1. Si2H7NS in Cc, +0.75% biaxial strain in the (001) plane: SCAN electron effective mass 0.61 m_0
2. ZnN6 in C2, +0.8% biaxial strain in the (010) plane: r2SCAN (remark: doubtful) electron effective mass 1.32 m_0
3. Li2O in Pnma, +1.5% uniaxial strain along [001], other dimensions held: PBEsol+D3(BJ) (remark: doubtful: the differences between the cells may be largely numerical noise or rounding) electron effective mass 0.75 m_0
4. Ga₂LiPSe₂ in I4̄m2, tetragonal: r2SCAN electron effective mass 0.18 m_0
5. ordered Sr₀.₈Ba₀.₂S in I4/mmm, tetragonal: TASK electron effective mass 0.46 m_0
6. AlLiSiGeO₆ in P2, monoclinic: PBEsol electron effective mass 0.52 m_0
7. Au₂BaO₂ in I4₁/amd, tetragonal: r2SCAN electron effective mass 0.35 m_0
8. ZnCd3S4 in Pm: PBEsol electron effective mass 0.13 m_0